Calculated properties

RPBE//rev-vdW-DF2 gives the reaction H2O* → OH* + H* on Ru(0001) precovered with 1.9 (EtCp) per nm² (1.59 nm² cell) (remark: not checked against measurements) a reaction energy with each species adsorbed separately of -0.46 eV.

RPBE//r²SCAN+rVV10 predicts that the etch step *NbCl4 + *Cl → NbCl5(g) (the Nb is an adatom, and takes Cl from the terrace) on Nb(110) + 0.8 Cl nm⁻² (terrace) (1.23 nm² slab cell) (remark: not checked against measurements; its electronic state is in doubt) has a reaction energy to the most stable adsorbed product state found of 0.47 eV and an energy cost of releasing the gaseous product from its lowest adsorbed form found of 3.88 eV.

rev-vdW-DF2 gives cyclo[C(CH)CHCHCHCH]* + O* → cyclo[C(C)CHCHCHCH]* + OH* on Ir(111) (remark: not checked against measurements) a reaction energy with each species adsorbed separately of 0.28 eV.

optB88-vdW//rev-vdW-DF2 gives the loss of one F atom from adsorbed Mo(C₂H₅)F₃ to the Mo(110) surface, leaving Mo(C₂H₅)F₂* and F* (remark: this method puts whole depositions too far uphill) a reaction energy with each species adsorbed separately of -0.04 eV.